Computed values

a-InGaZnO4, O atom (bonded to 1 In, 1 Ga and 1 Zn; 3.21 Å from the defect) at interstitial H (charge +1; as a hydroxyl; nearest metals Zn at 2.4 Å, Zn at 2.5 Å, Zn at 2.6 Å, In at 2.7 Å and Zn at 2.9 Å) by DFT-r2SCAN (remark: not checked against measurements; a learned potential made the glass; includes a lasting rearrangement of the glass; without the cell's charged background, about 0.2 eV higher per unit of positive charge; with the core hole its sign may differ) => initial-state O 1s binding energy relative to the average for oxygen in the defect-free film -0.07 eV, O 1s binding energy shift without final-state effects, relative to the same atom in the absence of the defect -0.08 eV